DFT results

We ran DFT-HSE06 on a sheet of BN (P-6m2) (2 layers) (remark: doubtful) and found that its valence band maximum below the vacuum level is 6.61 eV.
When the (100) surface of Ge5Si (Imm2) (6.0 Å film, hydrogen-capped) is calculated with DFT-PBEsol, the valence band maximum below the vacuum level is 4.60 eV.
We ran DFT-PBE on the (11-20) surface of GaAlAs2 (P3m1) (8.0 Å film) and found that its valence band maximum below the vacuum level is 5.37 eV.
When the (100) facet of ferroelectric orthorhombic zirconia (5.3 Å film) is calculated with DFT-PBEsol, the valence band maximum below the vacuum level is 7.32 eV.
We ran PBE+D3 on the (11-20) facet of rhombohedral lanthanum aluminate (R-3c, No. 167) (8.0 Å film) and found that its valence band maximum below the vacuum level is 6.21 eV.
When the (11-20) facet of zinc germanium nitride (ZnGeN2) (R3m, No. 160) (6.4 Å film) is calculated with DFT-PBE, the valence band maximum below the vacuum level is 5.62 eV.
We ran DFT-PBE on the (010) facet of ordered In0.75Ga0.25Sb (Cm, No. 8) (9.3 Å film) and found that its valence band maximum below the vacuum level is 4.57 eV.
We ran DFT-PBEsol on the (0001) facet of alpha-quartz silica (P3221, No. 154) (5.4 Å film) and found that its valence band maximum below the vacuum level is 8.29 eV. As measured, SiO2 (amorphous) has an ionisation energy of 9.4 eV.